r2SCAN with spin–orbit coupling predicts that FeNi3Al4 (space group P4/mmm) has an orbital moments (spins along a, Fe) of 0.055 μB and an orbital moments (spins along c, Fe) of 0.054 μB.

r2SCAN with spin–orbit coupling gives trigonal strontium manganese niobium oxide (Sr3Mn2NbO9) (space group P-3m1) an orbital moments (spins along [0.50 1 −0.96], Mn) of -0.010 μB.

r2SCAN with spin–orbit coupling predicts that tetragonal intermetallic HfCoNi2 (space group P4/mmm) has an orbital moments (spins along c, Hf) of -0.012 μB, an orbital moments (spins along [110], Hf) of -0.008 μB, an orbital moments (spins along [110], Co) of 0.040 μB and an orbital moments (spins along [110], Ni) of 0.011 μB.

r2SCAN with spin–orbit coupling predicts that tetragonal intermetallic V3FePt12 (space group P4/mmm) has an orbital moments (spins along c, Fe) of 0.075 μB and an orbital moments (spins along a, Fe) of 0.057 μB.

r2SCAN with spin–orbit coupling predicts that monoclinic intermetallic Co5Pt (space group Cm) has an orbital moments (spins along [2 0 −1], Pt) of 0.085 μB and an orbital moments (spins along [0.35 0 1], Pt) of 0.088 μB.

r2SCAN with spin–orbit coupling predicts that Zr3WFe8 (space group R3m) has an orbital moments (spins along c, W) of -0.172 μB and an orbital moments (spins along a, W) of -0.200 μB.

r2SCAN with spin–orbit coupling gives monoclinic NaFeP2O7 (space group P21/c) an orbital moments (spins along [0.70 0 1], Fe) of 0.013 μB and an orbital moments (spins along b, Fe) of 0.013 μB.

r2SCAN with spin–orbit coupling gives orthorhombic intermetallic WMnCoIr (space group Pmmm) an orbital moments (spins along c, Ir) of 0.001 μB.

r2SCAN with spin–orbit coupling predicts that tetragonal intermetallic V5CrRu2 (space group I4/mmm) has an orbital moments (spins along c, Cr) of -0.003 μB, an orbital moments (spins along c, Ru) of 0.012 μB, an orbital moments (spins along a, Cr) of -0.001 μB and an orbital moments (spins along a, Ru) of 0.010 μB.

r2SCAN with spin–orbit coupling gives tetragonal triiron boride (space group I-4) an orbital moments (spins along c, B) of -0.003 μB and an orbital moments (spins along a, B) of -0.002 μB.

r2SCAN with spin–orbit coupling predicts that Ni2RhCu (space group I4/mmm) has an orbital moments (spins along c, Rh) of 0.057 μB, an orbital moments (spins along c, Cu) of 0.006 μB and an orbital moments (spins along a, Rh) of 0.057 μB.

r2SCAN with spin–orbit coupling gives tetragonal intermetallic MnCu5Al2 (space group P4/mmm) an orbital moments (spins along c, Mn) of 0.012 μB and an orbital moments (spins along a, Mn) of 0.008 μB.

r2SCAN with spin–orbit coupling gives orthorhombic tungsten manganese arsenide (WMnAs2) (space group Pmn21) an orbital moments (spins along a, W) of 0.003 μB and an orbital moments (spins along c, W) of 0.005 μB.

r2SCAN with spin–orbit coupling predicts that tetragonal scandium titanium cobalt silicide (Sc2TiCo5Si2) (space group P4/mbm) has an orbital moments (spins along c, Sc) of -0.009 μB, an orbital moments (spins along c, Si) of 0.000 μB, an orbital moments (spins along a, Sc) of -0.009 μB and an orbital moments (spins along a, Si) of -0.002 μB.

r2SCAN with spin–orbit coupling gives Li3GdAs2 (space group P-3m1) an orbital moments (spins along c, Gd) of 0.015 μB.

r2SCAN with spin–orbit coupling gives tetragonal intermetallic VFePt6 (space group P4/mmm) an orbital moments (spins along c, Fe) of 0.075 μB and an orbital moments (spins along a, Fe) of 0.061 μB.

r2SCAN with spin–orbit coupling gives monoclinic intermetallic Ti2Fe3Pt4 (space group C2/m) an orbital moments (spins along [0.79 0 1], Ti) of -0.025 μB and an orbital moments (spins along b, Ti) of -0.022 μB.

r2SCAN with spin–orbit coupling predicts that Co3Ni4Rh (space group C2/m) has an orbital moments (spins along [0.94 0 1], Rh) of 0.041 μB and an orbital moments (spins along [−0.01 0 1], Rh) of 0.051 μB.

r2SCAN with spin–orbit coupling gives tetragonal intermetallic Nb6FePd (space group I4/mmm) an orbital moments (spins along c, Fe) of 0.057 μB.

r2SCAN with spin–orbit coupling predicts that orthorhombic Co2N (dicobalt nitride) (space group Pnnm) has an orbital moments (spins along a, Co) of 0.037 μB.

r2SCAN with spin–orbit coupling gives tetragonal La2CrPdAs2O2 (space group P-4m2) an orbital moments (spins along c, As) of 0.001 μB, an orbital moments (spins along a, Cr) of -0.003 μB and an orbital moments (spins along a, As) of 0.004 μB.

r2SCAN with spin–orbit coupling predicts that RbZrVF7 (space group Cmcm) has an orbital moments (spins along c, V) of -0.033 μB.

r2SCAN with spin–orbit coupling predicts that tetragonal lanthanum iron copper silicide (LaFeCuSi2) (space group I-4m2) has an orbital moments (spins along [110], Fe) of 0.061 μB and an orbital moments (spins along c, Fe) of 0.060 μB.

r2SCAN with spin–orbit coupling predicts that tetragonal intermetallic FeRhIr6 (space group P4/mmm) has an orbital moments (spins along c, Fe) of 0.094 μB and an orbital moments (spins along a, Fe) of 0.089 μB.